Within rev-vdW-DF2//r2SCAN+rVV10, the reaction O-Y(MeCp)2* + O3 → O-Y(MeCp)(MeCpO3)* (oxidant's insertion; following O-H* + Y(MeCp)3 → O-Y(MeCp)2* + MeCpH; the grafted Y is bonded to one O and one OH of the surface) on α-cristobalite SiO2(101) with 4.9 single silanols per nm² (1.63 nm² cell) (remark: not checked against measurements) is found to have a reaction energy (from the separated reactants to the product) of -1.04 eV.

Within r2SCAN, a regular Si-Si bond with added H and F near the interface of SiO2 on Si(001) (model 2) (1.9 Å into the Si from interface 1) (remark: one site in one model; shallow levels aren't counted) is found to have a stable charge across the gap of Si of 0.00 e.

An ordered monolayer of the thiol C6H5F9S (R-SH → RS* + ½ H2, R = 1H,1H,2H,2H-perfluorohexyl) on clean NiAl(110) surface was studied in BEEF-vdW on rev-vdW-DF2 geometries (remark: not checked against measurements; a small difference, which magnifies errors), where its reaction energy per added molecule (on going from 2.47 to 2.89 per nm², negative if favourable) equals -1.4 eV and its reaction energy per added molecule (on going from 2.89 to 3.46 per nm², negative if favourable) equals -1.5 eV.

A C atom (bonded to 2 O, and to N of the surface) of intact adsorbed CO2 on clean β-Si₃N₄(0001) surface (adsorbate coverage of 0.67 per nm²) was studied in HSE06 ΔSCF on r2SCAN+rVV10 geometries (remark: its lab check passed, but had no case like this; the surface is metastable, as it has a lower form; less sure, as electrons probably drifted into a level that the hole pulls down), where its core-level C 1s binding energy (from the vacuum level of the adsorbate-free surface, calibrated to one measured line) equals 295.96 eV.

Within LAK on r2SCAN geometries, an O atom (bonded to 2 Ga and 1 Zn; 2.68 Å from the defect) at an O vacancy (charge 0; the missing O was bonded to 2 Ga and 1 Zn; nearest metals Ga at 1.2 Å, Ga at 1.6 Å, Zn at 2.1 Å, Zn at 2.8 Å and Ga at 3.2 Å) in amorphous Ga-Zn oxide (Ga:Zn = 1:1) (remark: such values missed their lab check; a learned potential made the glass) is found to have a quadrupole coupling C_Q of ¹⁷O of 4.69 MHz.

Within r2SCAN + T-matrix and Boltzmann transport, Au substituting for Hf in baddeleyite-type HfO₂ (Au shifted off its lattice site (interstitial-like, adjacent vacancy), net defect charge -3, no phonon scattering by carriers, direction-averaged) (remark: this method missed its lab check on dopants that give free carriers; the defect's scattering is probably a little low; the host's anharmonic force constants fit less well than usual) is found to have a lattice thermal conductivity at 300 K (1e17 defects/cm³) of 13.0 W/(m K), a lattice thermal conductivity at 300 K (1e18 defects/cm³) of 12.9 W/(m K), a lattice thermal conductivity at 300 K (1e19 defects/cm³) of 11.9 W/(m K), a lattice thermal conductivity at 300 K (1e20 defects/cm³) of 8.12 W/(m K) and a lattice thermal conductivity at 300 K (1e21 defects/cm³) of 3.64 W/(m K).

Within optB88-vdW//rev-vdW-DF2, the reaction CN* → C* + N* on Al/Co-terminated CoAl(110) precovered with 4.4 N per nm² (0.91 nm² of surface per periodic cell) (remark: the same calculation in rev-vdW-DF2 missed its lab check on clean surfaces' barriers; the program warned about an electronic state; the layer rearranges into a higher form than its reference, and a lower one may exist; the surface itself rearranges) is found to have a reverse activation barrier from the separately adsorbed products of 0.93 eV.

Within PBEsol (partly with r2SCAN force constants) + T-matrix and Boltzmann transport, interstitial As in 4H-SiC (4H, q = +5, without phonon-carrier scattering, isotropic average) (remark: the same calculation in r2SCAN missed its lab check on dopants that give free carriers; the defect's scattering is probably a little low; from a small supercell, whose images affect the defect strongly) is found to have a lattice thermal conductivity at 300 K (1e17 defects/cm³) of 424 W/(m K), a lattice thermal conductivity at 300 K (1e18 defects/cm³) of 409 W/(m K), a lattice thermal conductivity at 300 K (1e19 defects/cm³) of 319 W/(m K) and a lattice thermal conductivity at 300 K (1e20 defects/cm³) of 157 W/(m K).

Within B3LYP-D4/C-PCM, the third transition state in the aqueous cleavage of the Si-N bond of Si(NH2)(OH)2-N(SiH3)2 (a cluster model of silicon nitride) by H3PO4 with H3O⁺ (3 further explicit waters, etchant at 1 mol/L, its parts already together, associative path; at this point: Si-N breaks) is found to have a Si-N distance (bond to the leaving group) of 2.527 Å and a magnitude of the imaginary frequency of 161 cm-1.

An O atom (neighbours Zn at 1.90 Å (which has 3 O), Zn at 1.95 Å (4 O), Zn at 1.98 Å (4 O), Zn at 2.09 Å (4 O); 2.61 Å from the defect) at an O vacancy (charge +2; the missing O was bonded to 2 In and 2 Zn; nearest metals Zn at 2.1 Å, In at 2.2 Å, In at 2.6 Å, Zn at 2.8 Å and Zn at 3.1 Å) in non-crystalline In–Ga–Zn oxide with [In]:[Ga]:[Zn] = 5:1:6 was studied in r2SCAN ΔSCF (remark: not checked against measurements; a learned potential made the glass; without the cell's charged background, about 0.2 eV higher per unit of positive charge), where its core-level O 1s binding-energy shift (relative to its element's mean in the defect-free film) equals 0.82 eV.

The band of the bend of CH bonded to two C (the 5th highest in wavenumber of 7 such; 2 modes per cell) at the reacting site after the step Si-H* + CoCp2 → Si-C5H5* + CoH(C5H5) on Si(100)-(2×1), with one H on each dimer atom (1.2 nm² cell) was studied in r2SCAN+rVV10 (remark: not checked against measurements; the product may have lower forms), where its infrared intensity (per cell, field normal to the surface) equals 7.6 km/mol.

the reaction SiH2Cl2* → SiH2Cl* + Cl* on Ru/Si-terminated CsCl-type RuSi(110) precovered with 16.5 Ru per nm² (0.97 nm² cell) was studied in harmonic transition-state theory on optB88-vdW//rev-vdW-DF2 (remark: the same calculation in rev-vdW-DF2 missed its lab check on clean surfaces' barriers; the program warned about an electronic state; an adsorbed state may be short-lived; it may split as it lands; the surface itself rearranges; a lower path, on which other bonds change too, may exist; the path may rise further; only an estimate, as no saddle converged), where its log10 of the forward rate constant in s⁻¹ (200 °C) equals 8.1, its log10 of the forward rate constant in s⁻¹ (300 °C) equals 8.9 and its log10 of the forward rate constant in s⁻¹ (400 °C) equals 9.6.